Calculated properties

HSE06 ΔSCF on r2SCAN+rVV10 geometries gives a surface Hf atom (bonded to 5 O, and to O of the adsorbate; 0.9 Å below the adsorbate-free surface's top heavy atom) beside intact adsorbed hexafluoroacetylacetone (enol) on bare monoclinic HfO2(001) (coverage 0.95 per nm²) (remark: its lab check passed, but had no case like this; the surface is metastable, as it has a lower form; its calibration, in a metal, may not carry over; at best metastable, as a reacted form is lower; a bond of the surface opens; less sure for a transition metal in a compound) a Hf 4f7/2 binding energy (referenced to the vacuum level of the adsorbate-free surface, calibrated to one measured line) of 22.25 eV.